Simulation summary

Calculations on a neutral vacant As site in CuPt-ordered Ga2AsSb (R3m, rhombohedral) (28-atom simulation cell) with DFT (PBE) yield an average outward breathing displacement of the defect's nearest neighbours of -0.649 Å and a largest atomic shift in the host crystal of 2.485 Å.
Calculations on an Au atom occupying a Ni lattice site in half-Heusler NiZnSb (substitution level 1/8) with DFT (PBE) yield an electronic DOS in a window of about ±0.4 eV centered on the Fermi energy of 0.340 states/eV per atom.
With DFT (PBE), we obtain for a (11-20)-oriented surface of InAl2Sb3 (P3m1, trigonal) (6.7 Å thin film) an ionization energy of 4.82 eV.
Calculations on Sr3HfTa2O9 (Cmmm) with DFT (PBEsol) yield a computed bandgap energy of 0.00 eV.
With DFT-LDA, we obtain for a neutral vacant Se site in Sn4S5Se3 (R3m, rhombohedral) (24-atom simulation cell) a computed energy of the lowest unoccupied state relative to the highest occupied state of 0.000 eV.
With r2SCAN meta-GGA, we obtain for a (11-20)-oriented surface of CuZnSTe (R3m, rhombohedral) (3.8 Å thin film) an E_surf of 0.41 J/m².
With DFT-LDA, we obtain for BiSbAsPO8 (Pm, monoclinic) a m_e* of 0.89 mₑ.
With PW91, we obtain for a (100)-oriented surface of NbW (Cmmm, orthorhombic) (8.0 Å thin film) (remark: doubtful: it includes the strain energy of another functional's geometry) an E_surf of 3.18 J/m².
With r2SCAN meta-GGA, we obtain for NbTiO4 (P4/mmm, tetragonal) (remark: doubtful) an electronic DOS in a window of about ±0.4 eV centered on the Fermi energy of 0.510 states/eV per atom and a near-E_F spin polarization of 96.35 %.
With DFT (PBE), we obtain for the (100) surface of SnSiO4 (P-421m) (8.9 Å film) an ionization energy of 7.17 eV.
Calculations on AlInSc2O6 (R3) with SCAN yield a m_e* of 0.49 mₑ.
Calculations on Sn3HgSeTe3 (Amm2, orthorhombic) with DFT (PBEsol) yield an enthalpy of formation of -0.25 eV/atom.
With PBE+D3(BJ), we obtain for a neutral Al interstitial in Al5BP6 (Cm, monoclinic) (36-atom simulation cell) (remark: doubtful) a total spin moment m_s of the cell of 0.224 μB and a largest on-site spin moment of 0.079 μB.
With DFT (PBE), we obtain for neutral antisite Te on the Se sublattice in a sheet of Sc2SeTe2 (35-atom supercell, elemental reference states) (remark: doubtful) a ΔE_f of 0.89 eV.
Calculations on a (11-20) film of VTaC2 (about 9 Å thick ({110} on the underlying cubic axes), with W for the outermost V) with DFT (PBE) yield an E_vac − E_F of 4.48 eV.
With MACE-MPA-0 (machine-learned potential), we obtain for TaNbP2 (Pc) a G_Hill of 122.1 GPa, a Young's modulus E in the Hill approximation of 307.8 GPa, a Voigt-Reuss-Hill Poisson ratio ν_VRH of 0.260, a polycrystalline longitudinal sound velocity of 6.473 km/s, a v_t (polycrystal) of 3.684 km/s and a Debye temperature Θ_D from the average sound velocity of 489.0 K.
With DFT (PBEsol), we obtain for HfWO4 (Cmmm, orthorhombic) a bulk modulus B_0 of 254 GPa.
Calculations on a freestanding sheet of BN (Fmm2, orthorhombic) (3-layer slab) with GLLB-SC yield a hole conductivity effective mass (directional harmonic mean) of 0.869 mₑ.
Calculations on Be3ZnO3Se (Pm, monoclinic) with DFT (PBEsol) yield a lattice constant a of 5.156 Å, a lattice parameter b of 3.132 Å and a unit cell dimension c of 5.395 Å.
With MACE-MPA-0 (machine-learned potential), we obtain for the (11-20) surface of WMo2C3 (P-6m2) (5.8 Å film) an E_surf of 3.39 J/m².
Calculations on the (11-20) surface of AlB2-type ZrB2 (P6/mmm) (7.8 Å film) with RPBE yield a computed bandgap energy of 0.00 eV.
Calculations on AlCu (P4/mmm) with r2SCAN meta-GGA yield an electronic DOS in a window of about ±0.4 eV centered on the Fermi energy of 0.277 states/eV per atom.
Calculations on a (10-10)-oriented surface of NbW2 (P-3m1, trigonal) (3.9 Å thin film) with DFT (PBEsol) yield an E_surf of 3.58 J/m².
Calculations on Hf3ZrO8 (I-42m, tetragonal) with DFT (PBEsol) (remark: doubtful) yield a m_e* of 0.85 mₑ.